Computed values

Crystal & System & Theory & Remark & Initial-state chemical shift of the O 1s binding energy from its mean in the defect-free film [eV] & Initial-state O 1s core-level binding energy shift relative to the same atom in the defect-free structure [eV] \\
\hline
a-InGaZnO4 (low density, 4.75 g/cc) & O atom (bonded to 1 In and 2 Zn; 3.97 Å from the defect) at interstitial H (charge -1; as a hydroxyl; nearest metals Zn at 2.6 Å, In at 2.8 Å, In at 2.8 Å, Zn at 2.9 Å and Zn at 3.1 Å) & DFT (r2SCAN) & not checked against measurements; a learned potential made the glass; it may ionize in a larger cell; metals trap two of the electrons, and in HSE06 such forms are almost never as stable as charge +1; without the cell's charged background, about 0.2 eV higher per unit of positive charge; with the core hole its sign may differ & -0.26 & -0.21 \\